{"compound": "amorphous SiO2 with 4.1×10¹⁴ OH/cm²", "system": "WF6 adsorbed, in-plane cell area 1.45 nm²", "method": "r2SCAN+rVV10", "remark": "not checked against measurements; one patch of a glass that a learned potential made; the slab has a lower form", "energy of molecular adsorption, with negative values meaning bound [eV]": -0.57}
{"compound": "gas-phase dissociative ionization e⁻ + CuCl(thf) → CuCl + THF⁺ + 2 e⁻", "system": "thf: tetrahydrofuran", "method": "PBE0-D3(BJ)//ωB97X-D3(BJ)", "remark": "not checked against measurements", "thermodynamic threshold (T = 0 K) [eV]": 10.46}
{"compound": "InGaZnO4 quenched into the amorphous state at 3 K ps⁻¹", "system": "O atom (bonded to 1 In, 1 Ga and 1 Zn at 1.84 to 2.10 Å), pristine structure from quench run 1", "method": "HSE06 on r2SCAN geometries", "remark": "such values missed their lab check; a learned potential made the glass; the sign means little, as η is near 1", "oxygen-17 quadrupolar coupling C_Q [MHz]": -4.10}
{"compound": "the gas-phase dissociative ionization e⁻ + HfCl3(OAc) → HfCl2(OAc)⁺ + Cl + 2 e⁻", "method": "PBE0-D3(BJ)//ωB97X-D3(BJ)", "remark": "not checked against measurements", "thermodynamic threshold (T = 0 K) [eV]": 11.45}
{"compound": "rock salt GaN with Li on 2.08% of the cation sites and Zr on 4.17% of the cation sites", "system": "stress-free, one quasi-random Ga45Zr2LiN48 cell", "method": "r²SCAN", "remark": "not checked against measurements", "lattice constant a [Å]": 4.243}
{"compound": "MoSi2", "space_group": "I4/mmm", "system": "Ti migration by the interstitial mechanism", "method": "RPBE on r2SCAN geometries", "remark": "not checked against measurements; may not be converged with the cell's size", "highest saddle-point energy along the Ti diffusion path relative to bulk Ti [eV]": 6.66}
{"compound": "hydroxylated alpha-Al2O3 (0001) surface with 15.3 bridging OH groups per square nanometre", "system": "reaction OH* + aniline → NHPh* + H2O (surface group's replacement), in-plane supercell area 1.37 nm²", "method": "transition-state theory on r2SCAN+rVV10", "remark": "not checked against measurements; a higher saddle may lie on the way; a lower path may exist; the product isn't quite the equation's; the products lie above the transition state", "log10 of the rate constant in s⁻¹ from the adsorbed state at 100 °C": -24.2, "log10 of the rate constant in s⁻¹ from the adsorbed state at 200 °C": -16.3, "log10 of the rate constant in s⁻¹ from the adsorbed state at 300 °C": -11.1, "log10 of the rate constant in s⁻¹ from the adsorbed state at 400 °C": -7.5}
{"compound": "α-AlF3(01-12) at the hexacoordinated surface site", "system": "ligand transfer F* + Hhfac → hfac* + HF, which hands hfac to a top Al atom (originally bonded to 6 F), 1.92 nm² slab cell", "method": "RPBE//r2SCAN+rVV10", "remark": "r2SCAN+rVV10 missed its lab check on barriers", "E(TS) − E(adsorbed state) [eV]": 1.97, "ΔE_TS (relative to the separated reactants) [eV]": 1.65, "E_TS − E_products(ads) [eV]": 1.90}
{"compound": "Ga-Zn-O in the amorphous phase (Ga:Zn at. ratio 1:2)", "system": "O atom (bonded to 4 Zn; 3.59 Å from the defect) at an O vacancy holding two H (charge +2; as one H on metal and a hydroxyl; the missing O was bonded to 1 Ga and 3 Zn; nearest metals Ga at 1.9 Å, Zn at 1.9 Å, Zn at 2.1 Å, Zn at 2.8 Å and Zn at 3.3 Å)", "method": "r²SCAN", "remark": "not checked against measurements; a learned potential made the glass; without the cell's charged background, about 0.2 eV higher per unit of positive charge; with the core hole its sign may differ", "initial-state O 1s binding energy relative to the average for oxygen in the defect-free film [eV]": 0.49, "change in the atom's initial-state O 1s binding energy on introducing the defect [eV]": 0.30}
{"compound": "the reaction CCHCHCC* → CCHCHC* + C* on Rh(211)", "method": "r2SCAN+rVV10//rev-vdW-DF2", "remark": "the same calculation in rev-vdW-DF2 missed its lab check; the slab's lower magnetic state isn't used", "E_a from the adsorbed reactant [eV]": 1.33}
{"compound": "gas-phase dissociative ionization e⁻ + TaO(OMe)2 → Ta(OMe)2 + O⁺ + 2 e⁻", "method": "PBE0-D3(BJ)//ωB97X-D3(BJ)", "remark": "not checked against measurements; a ground state's spin is unsure", "thermodynamic threshold (T = 0 K) [eV]": 21.57}
{"compound": "asymmetric 26.5° grain boundary (7 -12 4)/(-13 -6 2) (Σ19) in L12 Al3Sc", "method": "r2SCAN + Landauer transport", "remark": "this method missed its lab check on pure metals' clean boundaries; a lower structure may exist; may depend on the cell's size", "RA product [fΩ m²]": 1.79, "mean electron reflectance with the (7 -12 4) grain as the incident side [%]": 50.2, "mean electron reflectance with the (-13 -6 2) grain as the incident side [%]": 51.0, "area-normalised Landauer conductance, G/A [×10¹⁵ S/m²]": 0.2822}
{"compound": "the gas-phase dissociation GeH2(OH) → GeH(OH) + H", "method": "PBE0-D3(BJ)//ωB97X-D3(BJ)", "remark": "not checked against measurements", "dissociation energy at 0 K [eV]": 1.81}
{"compound": "Co substituting for Ni at the Σ5 (310)[001] symmetric tilt grain boundary in CsCl-type NiAl", "system": "most stable site, one solute atom per 0.78 nm²", "method": "r²SCAN", "minimum Co-Al distance from the solute [Å]": 2.41, "minimum Co-Ni distance from the solute [Å]": 2.78, "Hirshfeld magnetic moment of the cobalt solute [Bohr magnetons]": 1.16, "Voronoi volume of the Co solute [Å³]": 11.7}
{"compound": "amorphous In-Ga-Zn oxide (In:Ga:Zn = 10:1:1)", "system": "O atom (bonded to 3 In and 1 Ga; 3.04 Å from the defect) at an O vacancy (charge 0; the missing O was bonded to 4 In; nearest metals In at 1.7 Å, In at 2.3 Å, In at 2.6 Å, In at 2.7 Å and Ga at 3.4 Å)", "method": "HSE06 on r2SCAN geometries", "remark": "such values missed their lab check; a learned potential made the glass; it may ionize in a larger cell", "oxygen-17 quadrupolar coupling C_Q [MHz]": -3.00}
{"compound": "Mo on S's site in free-standing monolayer MoSSe (Janus 2H)", "method": "HSE", "lowest-energy charge state for a mid-gap Fermi level [e]": 0.00, "maximum stable defect charge q_max [e]": 1, "minimum stable charge state [e]": -1}
{"compound": "1T-HfS2", "space_group": "#164", "system": "interstitial Li atom, μ_i = μ_i(pure element) for every species", "method": "HSE", "remark": "a lower state may be missing; not checked against measurements", "defect formation energy E^f for a mid-gap Fermi level [eV]": -2.31, "defect charge state q (E_F at midgap) [e]": 1, "defect formation energy of the +1 charge state for E_F at the valence band edge [eV]": -3.23}
{"compound": "Li2LaTa2O7", "space_group": "#139", "system": "r2SCAN lattice parameters and atomic positions", "method": "HSE06 + Boltzmann transport with a constant mean free path", "remark": "not checked against measurements", "three-axis average of the transverse orbital MR at a field-mean free path product of 100 T nm [%]": 0.42, "three-axis average of the transverse orbital MR at a field-mean free path product of 1000 T nm [%]": 26, "three-axis-averaged longitudinal orbital magnetoresistance at Bλ = 100 T·nm [%]": 0.084, "three-axis-averaged longitudinal orbital magnetoresistance at Bλ = 1000 T·nm [%]": 1.7}
{"compound": "loss of NH2⁺ from gaseous Ga(NH2)3⁺ to leave neutral Ga(NH2)2", "method": "ωB97M-V//ωB97X-D3(BJ)", "remark": "not checked against measurements", "E_diss at 0 K [eV]": 6.13}
{"compound": "Mo2N", "space_group": "#141", "system": "dissolved Co, rich limits from the elemental reference phases or the onset of spontaneous vacancy formation, neglecting secondary compound phases", "method": "r²SCAN", "remark": "not checked against measurements; the host's order may not be its lowest; the perfect host can distort, which makes this less sure; a lower, rearranged form of the interstitial may be missing; this route is in doubt", "equilibrium activation energy for diffusion by the interstitial mechanism, relative to its most stable site (Mo-rich limit) [eV]": 4.37, "equilibrium activation energy for diffusion by the interstitial mechanism, relative to its most stable site (N-rich limit) [eV]": 4.40}
{"compound": "NH2NH adsorbed on Ru(0001) precovered with 0.6 cymene per nm²", "system": "1.59 nm² cell, cymene: p-cymene", "method": "optB88-vdW//rev-vdW-DF2", "remark": "the same calculation in rev-vdW-DF2 missed its lab check on clean surfaces", "formation energy relative to NH3(g) and H2(g) [eV]": 0.23}
{"compound": "monoclinic (P21/c) Hf0.5Zr0.5O2 with Ge on 6.25% of the cation sites and Ti on 6.25% of the cation sites", "system": "stress-free, one quasi-random Hf14Zr14Ge2Ti2O64 cell", "method": "r²SCAN", "ε_r^S (static, mean)": 21.1, "minimum principal value of the static relative permittivity tensor at fixed strain": 16.9, "middle principal static relative permittivity at fixed strain": 21.8, "largest eigenvalue of the static dielectric tensor at fixed strain": 24.5}
{"compound": "a-InGaZnO (In:Ga:Zn = 1:1:2)", "system": "O atom (bonded to 1 In, 1 Ga and 1 Zn; 3.19 Å from the defect) at an O vacancy (charge +2; the missing O was bonded to 1 In and 2 Ga; nearest metals In at 2.2 Å, Ga at 3.0 Å, Ga at 3.0 Å, Zn at 3.1 Å and Ga at 3.4 Å)", "method": "HSE06 on r2SCAN geometries", "remark": "such values missed their lab check; a learned potential made the glass", "oxygen-17 quadrupolar coupling C_Q [MHz]": 6.06}
{"compound": "a-InGaZnO (In:Ga:Zn = 3:1:2)", "system": "In atom (bonded to 5 O; 3.32 Å from the defect) at an O vacancy holding two H (charge 0; as two H on metals; the missing O was bonded to 2 In and 1 Ga; nearest metals In at 1.8 Å, Ga at 2.1 Å, In at 2.4 Å, Ga at 3.1 Å and Zn at 3.4 Å)", "method": "LAK on r2SCAN geometries", "remark": "such values missed their lab check, which had only other elements; a learned potential made the glass; includes a lasting rearrangement of the glass", "indium-115 quadrupolar coupling C_Q [MHz]": -120}
{"compound": "the reaction Mo((CH3)3CN)2(N(CH3)2)2* → Mo(CH3C(CH2)(CH3)N)((CH3)3CN)(N(CH3)2)2* + H* on Mo(110) precovered with 4.6 H per nm²", "system": "1.75 nm² cell", "method": "optB88-vdW//rev-vdW-DF2", "remark": "the same calculation in rev-vdW-DF2 missed its lab check on clean surfaces' barriers", "E_a from the adsorbed reactant [eV]": 0.88, "transition-state energy relative to the gas-phase reactant [eV]": -3.74, "transition-state energy relative to that on the clean surface, both referenced to the gas phase [eV]": 0.09}
{"compound": "polar orthorhombic (Pca21) Hf0.5Zr0.5O2 with Sc on 12.5% of the cation sites and compensating vacancies on 3.12% of the O sites", "system": "(001) film at -2% biaxial strain, one quasi-random Hf14Zr14Sc4O62 cell, single domain, axis 1 the long one and 3 along the polarization as counted from fluorite", "method": "r2SCAN+rVV10", "remark": "not checked against measurements; the polar phase is strongly distorted; functionals disagree widely", "33 component of the piezoelectric stress tensor e [C/m2]": 0.85}
{"compound": "transition state of the gas-phase oxidative addition Rh(C2H4)2(acac) + H2O → RhH(C2H4)2(acac)(OH)", "system": "singlet path; acac: acetylacetonate", "method": "ωB97X-D3(BJ)", "modulus of the imaginary frequency ω‡ [cm⁻¹]": 1409, "r(C–H) for the extra bond linking the two reactants [Å]": 1.42, "C-H Mayer bond order (extra bond between the reactants)": 0.41, "net charge of the first reactant fragment from Hirshfeld population analysis [e]": 0.13}
{"compound": "O-Hf2 dangling bond near the amorphous-HfO2/monolayer-WSe2 heterointerface", "system": "in the amorphous HfO2, 1.1 Å away from interface 1", "method": "HSE06+D3(BJ)", "remark": "one site in one model; shallow levels aren't counted; a metastable neutral radical may be missing", "most stable charge state from VBM to CBM of ML WSe2 [e]": -1}
{"compound": "Ir(100) with one top-layer Ir atom replaced by N", "system": "N moves off-site on relaxation", "method": "r2SCAN+rVV10 on rescaled rev-vdW-DF2 geometries", "remark": "the same calculation in rev-vdW-DF2 missed its lab check on pure metals; the real surface reconstructs, unlike this one", "substitutional impurity formation energy (μ_N set by gaseous NH3 minus 3/2 H2, μ_Ir by bulk solid Ir) [eV]": 1.19, "energy of segregation from the corresponding site 3.8 Å deep to this site (negative if favorable) [eV]": -3.75}
{"compound": "Pd2PbBi", "space_group": "#8", "system": "DFT-r2SCAN optimised structure, c_0 < a_0 < b_0", "method": "HSE06 + Boltzmann transport with a constant relaxation time", "remark": "the same calculation in r2SCAN missed its lab check on Hall coefficients for a constant mean free path; the mean Hall coefficient's sign depends on the scattering that is assumed", "ordinary R_H at 295 K (low-field limit, directional average, negative if electron-like) [×10⁻¹⁰ m³/C]": -0.757}
{"compound": "product complex for the gas-phase ligand-exchange reaction MoF6 + AlCl3 → MoClF5 + AlCl2F", "system": "S = 0", "method": "PBE0-D3(BJ)//ωB97X-D3(BJ)", "remark": "not checked against measurements", "H_rel (298 K, separated reactants as zero) [kJ mol⁻¹]": -59.7}
{"compound": "gas-phase dissociative electron attachment e⁻ + ZrCp2Cl → ZrCpCl + Cp⁻", "method": "r2SCAN-D4//ωB97X-D3(BJ)", "remark": "not checked against measurements", "thermodynamic threshold (T = 0 K) [eV]": 2.59}